Calculations on CuPt-ordered In2PAs [R3m] with SevenNet-l3i5 (machine-learned potential) yield a volume per atom of 28.0 Å^3/atom.

With Stillinger-Weber (force field), we obtain for zinc-blende HgSe (+0.75% biaxial strain parallel to (001)) a ΔE vs. the undeformed cell of 0.607 meV per atom and a mean in-plane normal stress in the tension-positive convention of 0.458 GPa.